Simulation summary

At the HSE06 on r2SCAN geometries level, a Ga atom (bonded to 5 O; 2.37 Å from the defect) at an O vacancy holding two H (charge +2; as one H on metal and a hydroxyl; the missing O was bonded to 3 In and 1 Zn; nearest metals In at 2.1 Å, In at 2.1 Å, In at 2.6 Å, Zn at 2.7 Å and Ga at 3.2 Å) in a-InGaZnO4 obtained at a quenching rate of 3 K ps⁻¹ (remark: such values missed their lab check; a learned potential made the glass) shows a ⁷¹Ga NMR quadrupolar coupling parameter C_Q of -10.0 MHz.